First-principles data

Ge (110) [Fd-3m]/BeTe (110) [F-43m] junction
functional: r²SCAN+rVV10
work of separation: 1.61 J m⁻²
closest atomic contact across the interface: 2.24 Å
interface dipole (ID): 0.408 eV